[DFT-PBE] Al5Ga3P7Sb [Cm, monoclinic]: mean distance from Ga to its 4 nearest neighbours = 2.420 Å, mean distance from Al to its 4 nearest neighbours = 2.428 Å
[DFT-PBE] In2Al3GaN6 [Cm, monoclinic]: mean distance from Ga to its 4 nearest neighbours = 1.993 Å, mean distance from Al to its 4 nearest neighbours = 1.935 Å
[DFT-PBEsol] Ga3Al2N5 [Cm]: mean distance from Ga to its 4 nearest neighbours = 1.947 Å
[DFT-PBE] InScGa2Al2N6 [Cm, monoclinic]: mean distance from Ga to its 4 nearest neighbours = 1.983 Å, mean distance from Sc to its 4 nearest neighbours = 2.094 Å
[DFT (r2SCAN)] In2AlGaP3As [Cm, monoclinic]: mean distance from Ga to its 4 nearest neighbours = 2.397 Å, mean distance from Al to its 4 nearest neighbours = 2.401 Å
[DFT-PBEsol] Al2GaN3 [Cmc21, orthorhombic]: mean distance from Ga to its 4 nearest neighbours = 1.953 Å
[DFT-PBEsol] InGa3As3Sb [Cm, monoclinic]: mean distance from Ga to its 4 nearest neighbours = 2.522 Å
[DFT-PBEsol] In3Ga3Al2As8 [Pm, monoclinic]: mean distance from Ga to its 4 nearest neighbours = 2.480 Å, mean distance from In to its 4 nearest neighbours = 2.611 Å
[DFT-PBE] AlGaPAs [I212121]: mean distance from Ga to its 4 nearest neighbours = 2.439 Å
[PBE+D3(BJ)] In4Al3GaS3Se5 [Pm, monoclinic]: mean distance from Ga to its 4 nearest neighbours = 2.540 Å, mean distance from Al to its 4 nearest neighbours = 2.453 Å
[DFT-PBE] GaAlO3 [Cm]: mean distance from Ga to its 4 nearest neighbours = 1.910 Å
[DFT-PBEsol] ScIn3Ga2N6 [Cm, monoclinic]: mean distance from Ga to its 4 nearest neighbours = 1.998 Å